DFT results

monoclinic Y2O3 by DFT-HSE06 -> calculated band-gap energy 5.63 eV; vs experiment: Y2O3 (cubic, Ia-3): band gap = 5.6 eV
Pt2Ge in P31m by N12 -> near-Fermi-level density of states (DOS, window half-width ≈ 0.4 eV) 0.248 states/eV per atom
SnHgS2 (11-20) in R-3m, 7.3 Å film by DFT-PBEsol -> surface energy 0.39 J/m²
PtS in P42/m, rhenium dopant on a platinum site (site 2 of 3), 1 in 16 by DD-RSH-CAM -> calculated largest E_g near the Fermi energy 0.540 eV, calculated energy separation between the highest filled and lowest empty states 0.540 eV, cell spin magnetic moment 3 μB, maximum atom-resolved spin moment 1.961 μB; vs experiment: PtS (tetragonal, B17, P42/mmc): band gap = 0.64 eV (polycrystal, thermal gap, p-type)
Ba2AgZn3Sn4 in P-4m2, neutral interstitial tin, 30-atom cell by DFT-r2SCAN -> near-Fermi-level density of states (DOS, window half-width ≈ 0.4 eV) 0.265 states/eV per atom
VBr2 in P-3m1, neutral interstitial helium atom, 27-atom cell, V-rich by DFT (LDA) (remark: not the ground state; doubtful: it includes the strain energy of another functional's geometry) -> formation enthalpy 0.16 eV
Al5NP3As (010) in Imm2, 5.7 Å film by DFT-PBEsol -> ⟨d_NN⟩ 2.208 angstrom, distance between the top and bottom atomic planes of the slab 4.465 angstrom, shortest interatomic distance 1.878 angstrom
Nb6WRh in I4/mmm, neutral niobium vacancy (8-fold site), 32-atom cell, from the pure elements by BEEF-vdW (remark: doubtful: it includes the strain energy of another functional's geometry) -> formation enthalpy 3.13 eV
Fe2NiAs (100) in I4/mmm, 7.0 Å film by DFT (LDA) -> near-Fermi-level density of states (DOS, window half-width ≈ 0.2 eV) 0.740 states/eV per atom, maximum atom-resolved spin moment 3.023 μB
Zr2Se3Te in C2/m, sheet, 2 layers by HSE06+D3 -> calculated band-gap energy 0.51 eV
BaSbAs2 in C2/m by WC (remark: doubtful: it includes the strain energy of another functional's geometry) -> heat of formation -0.61 eV/atom
AuBi2Sb in R-3m by DFT (LDA) -> near-Fermi-level density of states (DOS, window half-width ≈ 0.4 eV) 0.472 states/eV per atom
zinc-blende BePo in F-43m, neutral polonium antisite on the beryllium site, 32-atom cell, Po-rich by DFT-PBEsol -> formation enthalpy 3.22 eV
Rh3CoAl4 in P4/mmm, neutral rhodium antisite on the aluminum site (8-fold site), 32-atom cell by HSEsol -> near-Fermi-level density of states (DOS, window half-width ≈ 0.4 eV) 0.216 states/eV per atom, spin polarization around the Fermi energy 27.83 %, cell spin magnetic moment 4.87 μB, maximum atom-resolved spin moment 1.172 μB
β-WB in Cmcm, Zr substituting for W, 1 in 14 by DFT-r2SCAN -> near-Fermi-level density of states (DOS, window half-width ≈ 0.4 eV) 0.350 states/eV per atom
Y3Si in Pnma, neutral yttrium vacancy (3-fold site), 32-atom cell by DFT (LDA) -> near-Fermi-level density of states (DOS, window half-width ≈ 0.4 eV) 1.272 states/eV per atom